Q: What does r2SCAN give for an YGa/CdS(0001) Schottky contact?
A: The interfacial energy is -1.17 J/m2.

Task: estimate the r2SCAN result for a Ta3B4/Ge(111) Schottky contact.
Answer: interfacial energy 1.65 J/m2

Q: What does r2SCAN give for PdCoO2 on Cd2SeTe(001)?
A: The interfacial energy is -1.32 J/m2.

Task: estimate the r2SCAN result for a TiRh3/Ga2AsP(001) Schottky contact.
Answer: interfacial energy 0.23 J/m2

Task: estimate the r2SCAN result for a Ti5Si3/Si(001) Schottky contact, with segregated Te.
Answer: interfacial energy 1.03 J/m2

Q: What does r2SCAN give for YPd3 on AlGaAs2(001)?
A: The interfacial energy is 0.22 J/m2.

Q: What does r2SCAN give for a NiB/Ga2AsP(001) Schottky contact?
A: The interfacial energy is 1.02 J/m2.

Q: What does r2SCAN give for Lu on ZnS(001)?
A: The interfacial energy is -3.82 J/m2.

Task: estimate the r2SCAN result for a TiGe2/AlGaN2(0001) Schottky contact.
Answer: interfacial energy 1.31 J/m2

Q: What does r2SCAN give for a La/SiGe(110) Schottky contact?
A: The interfacial energy is -2.75 J/m2.

Q: What does r2SCAN give for a Eu/GaN(10-10) Schottky contact?
A: The interfacial energy is -0.37 J/m2.

Q: What does r2SCAN give for a ZrIr3/4H-SiC(0001) Schottky contact?
A: The interfacial energy is 1.25 J/m2.

Task: estimate the r2SCAN result for a ScRh3/AlGaN2(0001) Schottky contact.
Answer: interfacial energy 0.92 J/m2

Task: estimate the r2SCAN result for a Sm/β-Ga2O3(001) Schottky contact.
Answer: interfacial energy -7.13 J/m2

Task: estimate the r2SCAN result for a Zr3In/Si(111) Schottky contact.
Answer: interfacial energy -0.49 J/m2

Q: What does r2SCAN give for Ca on InP(110)?
A: The interfacial energy is -3.16 J/m2.

Task: estimate the r2SCAN result for a Ca2N/Ge(111) Schottky contact.
Answer: interfacial energy -0.25 J/m2

Task: estimate the r2SCAN result for a NbC/H-terminated diamond(111) Schottky contact.
Answer: interfacial energy 0.39 J/m2

Q: What does r2SCAN give for a La2Sn5/Si(110) Schottky contact?
A: The interfacial energy is 0.55 J/m2.

Q: What does r2SCAN give for an YCu5/CdTe(001) Schottky contact?
A: The interfacial energy is 0.10 J/m2.

Q: What does r2SCAN give for a TiAl/ZnTe(001) Schottky contact?
A: The interfacial energy is 0.73 J/m2.

Q: What does r2SCAN give for TaRu on Si(001)?
A: The interfacial energy is -0.08 J/m2.

Q: What does r2SCAN give for a Bi/InP(110) Schottky contact?
A: The interfacial energy is 0.56 J/m2.

Q: What does r2SCAN give for a Mg5Ga2/AlN(0001) Schottky contact?
A: The interfacial energy is 1.46 J/m2.